Simulation summary

Q: What does r2SCAN, at 300 K with vibrations give for NaCaC2N (space group Cm, No. 8)?
A: The equilibrium volume at 300 K (r2SCAN + phonons) is 13.89 Å^3/atom.